DFT results

Crystal  Space group  System  Functional  Remark  Result
InCdAgS3  Cm  (010) slab, 8.1 Å film  HISS  -  CBM depth below vacuum 4.06 eV
ordered Ta0.2Nb0.8C  R-3m  neutral missing Nb atom (site 2 of 2), 40-atom cell  MVS  -  DOS within ~0.4 eV of E_F 0.304 states/eV per atom
layered RhLiO2  R-3m  (11-20) slab, 4.6 Å film  r2SCAN  -  CBM depth below vacuum 4.42 eV
AgPt  P-3m1  -  LDA  doubtful: it includes the strain energy of another functional's geometry  formation energy from the elements 0.04 eV per atom